First-principles data

A neutral Hf-on-Zr antisite in Hf3ZrSb2As2 (P3m1) (32-atom cell, from the pure elements) was studied in DFT-r2SCAN, where its formation energy equals 0.47 eV. A neutral Cu interstitial in TiCuSb (I4/mmm) (30-atom cell, from the pure elements) was studied in DFT-PBEsol, where its formation energy equals 1.39 eV. The neutral point defect V_Ba in Sn3Pd4SrBa2 (P-4m2, tetragonal) (30-atom supercell, referenced to the pure elements) was studied in vdW-DF2 (remark: doubtful: it includes the strain energy of another functional's geometry), where its formation energy equals 1.62 eV. Within MS-B86bl, the neutral point defect V_In in In2CuLiSe4 (I-42m, tetragonal) (32-atom supercell, referenced to the pure elements) (remark: doubtful: it includes the strain energy of another functional's geometry) is found to have a formation energy of 3.36 eV. Within MS-B86bl, the neutral point defect O_i in Y2SbTe (R-3m, rhombohedral) (28-atom supercell, referenced to the pure elements) (remark: doubtful: it includes the strain energy of another functional's geometry) is found to have a formation energy of -3.42 eV. Within PET-OMat-S (machine-learned potential), the neutral point defect H_i in Ga5Ir6Hf (Immm, orthorhombic) (24-atom supercell, referenced to the pure elements) is found to have a formation energy of 0.80 eV. Within DFT-PBEsol, the neutral point defect V_Ag in In2Ag (Fm-3m, cubic) (in the silver-rich limit, using a cell of 24 atoms) is found to have a formation energy of 0.59 eV. Within r2SCAN+rVV10, the neutral point defect V_Au in AuNi4Ti (F-43m, cubic) (24-atom supercell, referenced to the pure elements) is found to have a formation energy of 2.70 eV. The neutral point defect O_i in Sn3Se4 (R-3m, rhombohedral) (in the selenium-rich limit, using a cell of 28 atoms) was studied in DFT-r2SCAN (remark: doubtful: it includes the strain energy of another functional's geometry), where its formation energy equals -0.31 eV. The neutral point defect Te_Se (site 4 of 4) in ordered Mg0.4Zn0.6Se0.8Te0.2 (R3m, rhombohedral) (40-atom supercell, referenced to the pure elements) was studied in BEEF-vdW, where its formation energy equals 0.96 eV. Within LAK, the neutral point defect Mg_i in ScMg7 (Fm-3m, cubic) (in the scandium-rich limit, using a cell of 64 atoms) (remark: doubtful: it includes the strain energy of another functional's geometry) is found to have a formation energy of 1.52 eV. The neutral point defect Te_Sb in Bi2Sb2Te3 (R-3m, rhombohedral) (28-atom supercell, referenced to the pure elements) was studied in rev-vdW-DF2, where its formation energy equals 0.71 eV. The neutral point defect V_Sb (site 4 of 4) in ordered In0.5Al0.5As0.5Sb0.5 (Cm, monoclinic) (32-atom supercell, referenced to the pure elements) was studied in DFT-r2SCAN, where its formation energy equals 2.50 eV. Within DFT-HSE06, the neutral point defect Au_Ga in Ga2Cu3Au6 (P-1, triclinic) (33-atom supercell, referenced to the pure elements) (remark: doubtful: it includes the strain energy of another functional's geometry) is found to have a formation energy of 0.57 eV. The neutral point defect Co_Ir (site 1 of 3) in Co3Ir5 (Cmmm, orthorhombic) (in the iridium-rich limit, using a cell of 32 atoms) was studied in r2SCAN+rVV10, where its formation energy equals -0.03 eV. The neutral point defect Se_Pb (site 3 of 4) in Pb7Se6Te (R-3m, rhombohedral) (42-atom supercell, referenced to the pure elements) was studied in r2SCAN+rVV10 (remark: doubtful: it includes the strain energy of another functional's geometry), where its formation energy equals 2.79 eV. Within BLYP+D3(BJ), the neutral point defect V_Cd (site 3 of 3) in CdSe (cadmium selenide) (R3m, rhombohedral) (in the selenium-rich limit, using a cell of 24 atoms) (remark: doubtful: it includes the strain energy of another functional's geometry) is found to have a formation energy of 2.26 eV. The neutral point defect V_Cu (14-fold site) in Cu2Ru3TaTi4 (Cm, monoclinic) (30-atom supercell, referenced to the pure elements) was studied in PET-OMat-S (machine-learned potential), where its formation energy equals 0.82 eV. Within r2SCAN+D3(BJ), the neutral point defect Sn_Ta in SnTaS2Se2 (P-3m1, trigonal) (24-atom supercell, referenced to the pure elements) is found to have a formation energy of 2.10 eV. Within PET-OMat-S (machine-learned potential), the neutral point defect S_In (4-fold site) in ordered In0.75Ga0.25Te0.75S0.25 (Cm, monoclinic) (32-atom supercell, referenced to the pure elements) is found to have a formation energy of 2.07 eV. Within DFT-HSE06, the neutral point defect Ti_Ge in Ti5GeSi2 (Ama2, orthorhombic) (32-atom supercell, referenced to the pure elements) (remark: doubtful: it includes the strain energy of another functional's geometry) is found to have a formation energy of 3.24 eV. A neutral S vacancy (site 3 of 4) in Ta2NbWS8 (P-6m2) (36-atom cell, from the pure elements) was studied in rVV10, where its formation energy equals 2.90 eV. Within DFT-HSE06, a neutral P vacancy (site 4 of 4) in InGa6P7 (Imm2) (28-atom cell, from the pure elements) (remark: doubtful: it includes the strain energy of another functional's geometry) is found to have a formation energy of 3.04 eV. Within MACE-MPA-0 (machine-learned potential), a neutral Sb vacancy in CsRbAgSb (P21/m) (32-atom cell, from the pure elements) is found to have a formation energy of 2.42 eV. Within DFT-PBEsol, the neutral point defect Ge_i in Ca5Ge3 (I4/mcm, tetragonal) (in the germanium-rich limit, using a cell of 32 atoms) is found to have a formation energy of 0.54 eV. Within MACE-MPA-0 (machine-learned potential), a neutral Ga vacancy (site 1 of 4) in Sc2TiGa9 (P4/mmm) (24-atom cell, from the pure elements) is found to have a formation energy of 0.54 eV. The neutral point defect V_W (site 1 of 3) in W3Si5C8 (Pm, monoclinic) (64-atom supercell, referenced to the pure elements) was studied in DFT-PBEsol, where its formation energy equals 2.46 eV. A neutral Y-on-La antisite (site 3 of 5) in La12Y3Sc (P4/mmm) (32-atom cell, from the pure elements) was studied in DFT (LDA) (remark: doubtful: it includes the strain energy of another functional's geometry), where its formation energy equals 0.14 eV. Within DFT (LDA), the neutral point defect V_Ga (site 1 of 2) in ordered In0.25Ga0.5Al0.25P (P3m1, trigonal) (32-atom supercell, referenced to the pure elements) (remark: doubtful: it includes the strain energy of another functional's geometry) is found to have a formation energy of 4.34 eV. The neutral point defect Ti_Bi in BiTi7 (I4/mmm, tetragonal) (in the bismuth-rich limit, using a cell of 32 atoms) was studied in DFT (LDA) (remark: doubtful: it includes the strain energy of another functional's geometry), where its formation energy equals 1.15 eV. Within DFT-r2SCAN, a neutral Si vacancy (site 2 of 3) in La2Rh3GaSi4 (P-4m2) (30-atom cell, from the pure elements) is found to have a formation energy of 1.95 eV. The neutral point defect V_Mg (12-fold site) in Mg17Ba2 (R-3m, rhombohedral) (in the barium-rich limit, using a cell of 38 atoms) was studied in MACE-MPA-0 (machine-learned potential), where its formation energy equals 0.83 eV.